Computed values

Q: What does r2SCAN meta-GGA give for Sr2MgPt2Sn3 [Cm]?
A: The ωp is 3.46 eV, the rms band velocity at the Fermi level is 5.60 ×10⁵ m/s, the bulk resistivity × electron mean free path is 25.4 ×10⁻¹⁶ Ω m², the lowest Drude plasma frequency is 2.87 eV, the plasma frequency along the direction where it is highest is 4.36 eV and the ρλ along the most favorable axis is 16.2 ×10⁻¹⁶ Ω m².

Task: estimate the r2SCAN meta-GGA result for Sr2Pa(SH)S4 [Cmc21].
Answer: energy above the convex hull 0.0 meV/atom, cohesion energy 4.84 eV atom⁻¹, crystal density 4.41 g/cc and E_form (SOC) -1.835 eV atom⁻¹

Task: estimate the r2SCAN meta-GGA result for Co2AuSe4 [Fd-3m].
Answer: dNN(Co–Se) 2.39 Å and dNN(Au–Se) 2.51 Å

Task: estimate the r2SCAN meta-GGA result for V2ReRu [P4/mmm].
Answer: DOS at the Fermi level (SOC included) 0.86 per eV per atom